Formula	Space group	Theory	Remark	Mean interatomic distance between oxygen and its 2 nearest neighbouring atoms [angstrom]
Ge$_{4}$S$_{7}$O	P1, triclinic	r²SCAN	doubtful: two programs disagree under PBEsol	1.777